First-principles data

Q: What does PET-OMat-S (machine-learned potential) give for Y2CuIn [Fm-3m] (remark: without LO-TO splitting)?
A: The highest Γ-point phonon frequency is 144 cm^-1.

Q: What does CHGNet 0.3.0 (machine-learned potential) give for the cobalt boride Co2B [I4/mcm] (remark: without LO-TO splitting)?
A: The highest Γ-point phonon frequency is 411 cm^-1.

Q: What does PET-OMat-S (machine-learned potential) give for the zirconium nitride Zr3N2 [R-3m] (remark: without LO-TO splitting)?
A: The highest Γ-point phonon frequency is 455 cm^-1.

Task: estimate the r²SCAN result for the beryllium magnesium zinc telluride BeMg2Zn2Te5 [R3m] (remark: without LO-TO splitting).
Answer: highest Γ-point phonon frequency 467 cm^-1

Q: What does r²SCAN give for CsCl-type RuSi [Pm-3m] ([111] axis strained by -3.6%, remaining dimensions unchanged) (remark: without LO-TO splitting)?
A: The highest Γ-point phonon frequency is 330 cm^-1.

Q: What does MACE-MPA-0 (machine-learned potential) give for ordered Cd0.2Zn0.8S0.2Se0.8 [R3m] (remark: without LO-TO splitting)?
A: The highest Γ-point phonon frequency is 297 cm^-1.

Task: estimate the HSE06 result for the titanium germanide TiGe [P4/mmm] (remark: without LO-TO splitting).
Answer: highest Γ-point phonon frequency 290 cm^-1

Q: What does r²SCAN give for the cadmium tin sulfide CdSn3S4 [P4/mmm] (remark: without LO-TO splitting)?
A: The highest Γ-point phonon frequency is 241 cm^-1.

Q: What does GGA-PBEsol give for AuCd-type NbPt (remark: without LO-TO splitting)?
A: The highest Γ-point phonon frequency is 213 cm^-1.

Task: estimate the HSE06 result for W3S8O [Cmmm] (P = 6 GPa) (remark: without LO-TO splitting).
Answer: highest Γ-point phonon frequency 574 cm^-1

Q: What does r2SCAN+D4 give for the zinc indium gallium sulfide ZnInGaS4 [I-4] (remark: without LO-TO splitting)?
A: The highest Γ-point phonon frequency is 368 cm^-1.

Q: What does vdW-DF3-opt1 give for the rubidium sodium arsenide RbNa2As [Fm-3m] (remark: without LO-TO splitting)?
A: The highest Γ-point phonon frequency is 153 cm^-1.

Q: What does rVV10 give for ordered Mo0.5W0.5Se1.75S0.25 [Cm] (remark: without LO-TO splitting)?
A: The highest Γ-point phonon frequency is 384 cm^-1.

Q: What does GFN1-xTB (tight binding) give for ordered GaP0.5As0.25Sb0.25 [P3m1] (+2% [1-100] uniaxial strain) (remark: without LO-TO splitting)?
A: The highest Γ-point phonon frequency is 329 cm^-1.

Task: estimate the r²SCAN result for KCN [Pmmn] (under +4.5% shear between [001] and [100]) (remark: without LO-TO splitting).
Answer: highest Γ-point phonon frequency 2142 cm^-1

Q: What does r²SCAN give for BaPdSn [P63/mmc] (remark: without LO-TO splitting)?
A: The highest Γ-point phonon frequency is 175 cm^-1.